crystal & system & method & remark & through-thickness electric field in the film (positive along P, negative against it) [MV/cm] \\
\hline
a shorted capacitor of tetragonal (P4mm) BaTiO3 (001) between Cr(001) electrodes & 16 cation planes thick, ending in TiO2 below and BaO above, bcc Cr strained to fit the film, single domain, polarized away from the top interface & PBEsol on r²SCAN+rVV10 geometries & not checked against measurements; an interface reacted; carriers spilled into the film in r2SCAN+rVV10, so barriers and fields reflect a pinned band edge, not the interface & 1.5 \\
ferroelectric o-phase (Pca21) HfO2 (001) layer between two grounded W-terminated WN (0001) contacts & 8 cation planes thick, NiAs-type WN strained to fit the film, abrupt single-domain model, polarization counted from cubic fluorite & LDA on r²SCAN+rVV10 geometries & not checked against measurements; the electrode is strained by up to 6.7% & 2.2 \\
ferroelectric o-phase (Pca21) Hf0.5Zr0.5O2 (001) layer between two grounded W (110) contacts & 8 cation planes thick, ordered alloy, bcc W strained to fit the film, abrupt single-domain model, polarization counted from cubic fluorite, with W in place of all the outermost cations and 1 O added for each outermost cation at its top interface, polarized away from the top interface & r²SCAN+rVV10 & not checked against measurements; the film became distorted at an interface & -1.5 \\
shorted BaTiO3 FeCAP (P4mm phase, (001) orientation) with RuO2-terminated SrRuO3(001) on both sides & 17 cation planes thick, ending in BaO, cubic perovskite SrRuO3 strained to fit the film, abrupt single-domain model, with Sr in place of all the outermost cations at its top interface, polarized toward the top interface & LDA on r²SCAN+rVV10 geometries & not checked against measurements; sensitive to spin; a band edge may be pinned at the Fermi level & -2.1 \\
wurtzite Al0.67Sc0.33N(0001) sandwiched between short-circuited Re(0001) electrodes & 8 cation planes thick, ordered alloy with zigzag chains of the rarer cation, hcp Re strained to fit the film, abrupt single-domain model & LDA on r²SCAN+rVV10 geometries & not checked against measurements & 0.6 \\
short-circuited metal-insulator-metal stack (metal: Pt(111), insulator: wurtzite Al0.67Sc0.33N(0001)) & 8 cation planes thick, ordered alloy with zigzag chains of the rarer cation, at +2% biaxial strain, fcc Pt strained to fit the film, abrupt single-domain model & LDA on r²SCAN+rVV10 geometries & not checked against measurements & 0.5 \\
a shorted capacitor of polar (Pca21) ZrO2 (001) between Pt(111) electrodes & 8 cation planes thick, fcc Pt strained to fit the film, abrupt single-domain model, polarization counted from cubic fluorite & PBEsol in Quantum ESPRESSO on r²SCAN+rVV10 geometries & not checked against measurements; the electrode is strained by up to 5.3%; an electrode reconstructed & 0.5 \\
NbN/Ga0.67Sc0.33N/NbN stack in short circuit ((0001)-oriented wurtzite film, Nb-terminated (111) electrodes) & 8 cation planes thick, ordered alloy with zigzag chains of the rarer cation, rock-salt NbN strained to fit the film, abrupt single-domain model & LDA on r²SCAN+rVV10 geometries & not checked against measurements; the electrode is strained by up to 6.2% & -1.0 \\
shorted Hf0.5Zr0.5O2-based FeCAP (Pca21 phase, (001) orientation) with CoSi2(001) electrodes terminated by silicon & 10 cation planes thick, ordered alloy, fluorite-type CoSi2 strained to fit the film, abrupt single-domain model, polarization counted from cubic fluorite & r²SCAN+rVV10 & not checked against measurements; the electrode is strained by up to 5.1% & -0.2 \\
TiC/GaN/TiC stack in short circuit ((0001)-oriented wurtzite film, Ti-terminated (111) electrodes) & 8 cation planes thick, rock-salt TiC strained to fit the film, abrupt single-domain model & RPBE on r²SCAN+rVV10 geometries & not checked against measurements; a band edge is near the Fermi level in r2SCAN+rVV10, so carriers may spill into the film & 4.6 \\
TiN/AlN/TiN stack in short circuit ((0001)-oriented wurtzite film, Ti-terminated (111) electrodes) & 10 cation planes thick, rock-salt TiN strained to fit the film, abrupt single-domain model & TASK on r²SCAN+rVV10 geometries & not checked against measurements; sensitive to spin & 2.5 \\
short-circuited metal-insulator-metal stack (metal: Cu(111), insulator: wurtzite Al0.86Sc0.14N(0001)) & 8 cation planes thick, ordered alloy with zigzag chains of the rarer cation, fcc Cu strained to fit the film, abrupt single-domain model & LDA on r²SCAN+rVV10 geometries & not checked against measurements & -0.8 \\